Simulation summary

At the r²SCAN level, a substrate-free layer, 3.96 nm thick, parallel to the (010) plane of ZrSi₂ (zirconium disilicide) (Cmcm) (26-atomic-layer slab, Si-terminated on both sides, unrelaxed spacing of 2.14 Å to the subsurface Zr layer, T = 300 K, transport along [001], projected onto atomic spheres) shows a relative contribution of atomic layer 7 from the top (zirconium) to the ballistic conductance of 5.0 %, a relative contribution of atomic layer 8 from the top (silicon) to the ballistic conductance of 1.0 %, a relative contribution of atomic layer 9 from the top (silicon) to the ballistic conductance of 0.9 %, a relative contribution of atomic layer 10 from the top (zirconium) to the ballistic conductance of 5.7 %, a relative contribution of atomic layer 11 from the top (silicon) to the ballistic conductance of 2.3 % and a relative contribution of atomic layer 12 from the top (zirconium) to the ballistic conductance of 6.0 %.